Computed values

Within mBEEF, ordered Mo$_{0.5}$W$_{0.5}$Al$_{5}$ (P321, #150) (m/n superlattice, m = 2, n = 2) is found to have an E$_{f}$ of -0.23 eV/atom.
Au2Ga (Pnma) was studied in DFT (LDA) (remark: doubtful: it includes the strain energy of another functional's geometry), where its E$_{f}$ equals -0.10 eV/atom.
Ga$_{2}$ZnS$_{4}$ (P$\bar{4}$2m, #111) was studied in PET-OMAD-S (machine-learned potential), where its E$_{f}$ equals -0.75 eV/atom.
Within DFT-r2SCAN, SrMgBi (I4/mmm) is found to have an E$_{f}$ of -0.74 eV/atom.
Within r²SCAN-L, VWC2 (Imm2) (remark: doubtful: it includes the strain energy of another functional's geometry) is found to have an E$_{f}$ of -0.19 eV/atom.
Within PET-OMat-S (machine-learned potential), PdCu$_{2}$Ta (Pmmn, #59) is found to have an E$_{f}$ of -0.11 eV/atom.
AuPt$_{4}$Ru (Amm2, #38) was studied in DFT-r2SCAN, where its E$_{f}$ equals 0.13 eV/atom.
ordered Ta$_{0.5}$Nb$_{0.5}$Ir$_{3}$ (P$\bar{3}$m1, #164) (m/n superlattice, m = 2, n = 2) was studied in DFT (LDA) (remark: doubtful: it includes the strain energy of another functional's geometry), where its E$_{f}$ equals -0.66 eV/atom.
KAu2As (I-42d) was studied in SCAN (remark: doubtful: it includes the strain energy of another functional's geometry), where its E$_{f}$ equals -0.40 eV/atom.
Within DFT-r2SCAN, ZnAg$_{2}$BaGe (Imm2, #44) is found to have an E$_{f}$ of -0.25 eV/atom.
Cs2LaScCd2S6 (Amm2) (2 + 2 superlattice) was studied in PET-OMat-S (machine-learned potential), where its E$_{f}$ equals -1.40 eV/atom.
ordered Ta$_{0.5}$Nb$_{0.5}$Au$_{4}$Ag (P4/mmm, #123) (m/n superlattice, m = 2, n = 2) was studied in DFT-r2SCAN, where its E$_{f}$ equals -0.09 eV/atom.
Within DFT (LDA), Pd$_{4}$Nb (I4/m, #87) (remark: doubtful: it includes the strain energy of another functional's geometry) is found to have an E$_{f}$ of -0.37 eV/atom.
Within PET-MAD-S 1.6 (machine-learned potential), GeBi$_{2}$S$_{2}$Te$_{2}$ (Imm2, #44) is found to have an E$_{f}$ of -0.17 eV/atom.
Ca2Pd4SnGeSi2 (P4mm) (1 + 1 superlattice) was studied in DFT-HSE06, where its E$_{f}$ equals -0.81 eV/atom.
Within DFT-HSE06, ordered MnRhCoAl$_{0.5}$Ga$_{0.5}$ (P$\bar{4}$m2, #115) (m/n superlattice, m = 1, n = 1) (remark: doubtful: it includes the strain energy of another functional's geometry) is found to have an E$_{f}$ of -0.57 eV/atom.
Ag$_{2}$KFrTe$_{2}$ (P$\bar{3}$m1, #164) was studied in DFT-HSE06, where its E$_{f}$ equals -0.76 eV/atom.
Co$_{8}$Fe$_{2}$WNb (P$\bar{4}$m2, #115) (m/n superlattice, m = 2, n = 2) was studied in DFT-PBEsol, where its E$_{f}$ equals -0.03 eV/atom.
Within DFT-HSE06, Mo$_{3}$NbTa$_{2}$ (R$\bar{3}$m, #166) is found to have an E$_{f}$ of -0.01 eV/atom.
Ta4MnP (P4/mcc) was studied in MACE-MPA-0 (machine-learned potential), where its E$_{f}$ equals -0.40 eV/atom.
Ba$_{2}$Sr$_{2}$SbBiO (Cm, #8) (m/n superlattice, m = 2, n = 2) was studied in MACE-MPA-0 (machine-learned potential), where its E$_{f}$ equals -1.52 eV/atom.
Within DFT-r2SCAN, BiMnNi$_{6}$ (Fm$\bar{3}$m, #225) (m/n superlattice, m = 1, n = 1) (remark: doubtful: it includes the strain energy of another functional's geometry) is found to have an E$_{f}$ of 0.06 eV/atom.
Measurements on BaCl2Ba(OH)2 (phase not stated) find a formation enthalpy of -1824.4 kJ/mol (298 K). BaHOCl (P6$_{3}$mc, #186) was studied in DFT-HSE06, where its E$_{f}$ equals -2.25 eV/atom.
IrSeF (P3m1, #156) was studied in DFT-r2SCAN (remark: doubtful: it includes the strain energy of another functional's geometry), where its E$_{f}$ equals -0.87 eV/atom.